Computed values

- hexagonal ordered Mo0.5W0.5C (P-6m2): LDA average volume per atom 10.1 Å3/atom
- Cu2ZnSnSe2Te2 (C2), +0.75% uniaxial strain along [001]: SG4 density of states N(E) averaged over approximately EF ± 0.2 eV 0.078 states/eV per atom